Simulation summary

one-shot HSE06 on r2SCAN+rVV10 orbitals and geometries gives a free-standing (101) film of 8 cation layers cut from polar orthorhombic (Pca21) HfO2 (polar axis c, at +3% biaxial strain, bare) (remark: not checked against measurements; it may have no barrier to the lower form; only metastable; the k-mesh can miss a band edge) an electron affinity (from the bulk band edge, polarization's positive face) of 0.56 eV and an electron affinity (from the bulk band edge, polarization's negative face) of 2.02 eV. one-shot HSE06 on r2SCAN+rVV10 orbitals and geometries gives a free-standing fluorite-type CeO₂ (Fm-3m) nanosheet with (100) faces and 6 cation layers (with 2 H2O taken up on each face per 29 Å² cell) (remark: not checked against measurements; sensitive to the arrangement of H; one-shot gaps come out too wide in this compound; the k-mesh can miss a band edge) an electron affinity (from the bulk band edge, mean of both faces) of 2.40 eV. one-shot HSE06 on r2SCAN+rVV10 orbitals and geometries gives a free-standing (110) film of 4 cation layers cut from α-PbO2-type (Pbcn) SnO2 (indexed on a 4.7 × 5.7 × 5.2 Å cell, bare) (remark: not checked against measurements; a one-shot gap may be too wide; the k-mesh can miss a band edge) an electron affinity (mean of both faces) of 5.52 eV and a theoretical band gap (counting any surface states) of 2.81 eV. HSE06 on r2SCAN+rVV10 geometries predicts that a substrate-free Hf₀.₅Zr₀.₅O₂ film 2 cation layers thick, cut parallel to the (010) plane of the non-polar Pbcn crystal (indexed on a 4.9 × 5.7 × 5.2 Å cell, Hf and Zr in alternate planes, bare) (remark: not checked against measurements; it may have no barrier to the lower form; only metastable; the k-mesh can miss a band edge) has an electron affinity (from the bulk band edge, face with the higher vacuum level) of 0.13 eV and an electron affinity (from the bulk band edge, face with the lower vacuum level) of -0.19 eV. HSE06 on r2SCAN+rVV10 geometries gives a substrate-free ultrathin film of anatase-type TiO₂ (parent space group I41/amd, (001) orientation, 6 cation layers) (in-plane lattice relaxed, with areas as cut, bare) (remark: not checked against measurements; the k-mesh can miss a band edge) an electron affinity (from the bulk band edge, mean of both faces) of 4.51 eV. one-shot HSE06 on r2SCAN+rVV10 orbitals and geometries predicts that an unsupported 8-cation-layer ZrO₂ (1̄01) slab cleaved from the monoclinic P21/c phase (with 1 × (O added as a peroxide) on each face per 35 Å² cell) (remark: not checked against measurements; the k-mesh can miss a band edge) has an electron affinity (from the bulk band edge, face with the higher vacuum level) of 3.61 eV and an electron affinity (from the bulk band edge, face with the lower vacuum level) of 2.48 eV. r2SCAN+rVV10 predicts that a free-standing rutile (P42/mnm) GeO₂(110) slab with 4 cation layers (2×1 cell, with 4 H2O taken up on each face per 36 Å² cell) (remark: not checked against measurements; some molecules are loosely bound and turn easily; sensitive to the arrangement of H; the k-mesh can miss a band edge) has an electron affinity (from the bulk band edge, mean of both faces) of 3.87 eV. one-shot HSE06 on r2SCAN+rVV10 orbitals and geometries gives a free-standing θ-Al₂O₃(100) slab (C2/m) with 6 cation layers (indexed on a 11.8 × 2.9 × 5.6 Å cell, 2×1 cell, with 2 HCl taken up on each face per 33 Å² cell) (remark: not checked against measurements; some molecules are loosely bound and turn easily; sensitive to the arrangement of H; the k-mesh can miss a band edge) an electron affinity (from the bulk band edge, mean of both faces) of 3.28 eV.